First-principles data

| formula | space group | case | method | remark | result | lab value |
|---|---|---|---|---|---|---|
| LaMnSi | P4/nmm | neutral La vacancy, 24-atom cell | DFT (PBEsol) | - | mean outward NN displacement Δr around the defect -0.039 Å; greatest distance moved by any host atom 0.146 Å | - |
| Pt3SrBa2Sb3 | R32 | - | DFT (PBE) | - | transverse elastic wave velocity in the polycrystal 1.593 km/s; Debye temperature derived from elastic moduli 171.2 K | - |
| WGeSi | I4mm | - | DFT (PBEsol) | - | lattice constant a 3.255 Å; unit cell dimension c 8.009 Å | - |
| NaLi2H3 | P-3m1 | - | HSE06@PBE | - | theoretical direct band gap 4.863 eV | - |
| chalcopyrite ZnGeP2 | I-42d | (110) surface, 5.8 Å film | DFT (PBE) | - | theoretical direct band gap 0.391 eV | bulk ZnGeP2 (chalcopyrite, I-42d): smallest direct gap 2.37 eV (298 K) |
| Al2GaP2N | Imm2 | (100) slab, d_slab = 9.0 Å | AM05 | doubtful: it includes the strain energy of another functional's geometry | surface formation energy 0.90 J/m² | - |
| NiPt2Fe | P4/mmm | (110) slab, d_slab = 7.7 Å | DFT (PBE) | - | DOS near EF (about ±0.2 eV) 1.319 states/eV per atom; spin polarization near EF -50.26 %; largest on-site spin moment 3.171 Bohr magnetons | - |
| CuNi2Co | P4mm | - | DFT (PBE) | - | frequency of the lowest Γ-point optical mode (negative values denote imaginary frequencies) 138.7 cm^-1 | - |
| InGa2Al3As4P2 | P1 | - | GFN1-xTB (tight binding) | - | transverse elastic wave velocity in the polycrystal 2.382 km/s; Debye temperature derived from elastic moduli 280.0 K | - |
| Nb4C4N | Cm | - | PET-OMAD-S (machine-learned potential) | - | G_VRH 167.7 GPa; E_VRH 407.7 GPa; highest phonon frequency at q = 0 for the cell used in the calculation 699.8 cm^-1; formation energy referenced to the I4/m phases of Nb4N5 and Nb4C5 1.177 meV per atom | - |
| Zr3Ge3N8 | C2 | neutral copper interstitial (Cu_i), 28 atoms per supercell, pure elements as reference | vdW-DF-C09 | doubtful: it includes the strain energy of another functional's geometry | formation enthalpy 1.94 eV | - |
| Zr2Hf3S10 | C2/m | - | PET-MAD-S 1.6+D3(BJ) (machine-learned potential) | - | G_VRH 24.47 GPa; E_VRH 60.52 GPa; Voigt-Reuss-Hill Poisson ratio ν_VRH 0.236 | - |
| SnRbCsI6 | F-43m | - | BLYP | doubtful: the cell and its end members may not have kept one structure | formation energy referenced to the Fm-3m phases of Cs2SnI6 and Rb2SnI6 0.654 meV per atom | - |
| IrSi2 | - | (111)-cut slab, film thickness ~10 Å | BLYP | - | DOS near EF (about ±0.2 eV) 0.607 states/eV per atom | - |
| K2NaInP2 | C2/c | Pb substituting for In, 1 in 4 | PBE+D3(BJ) | doubtful: it includes the strain energy of another functional's geometry | energy of substitution 1.23 eV | - |
| Zn3BeS3Se | R3m | - | PET-MAD-S 1.6 (machine-learned potential) | - | single-crystal elastic constant C44 33.87 GPa | - |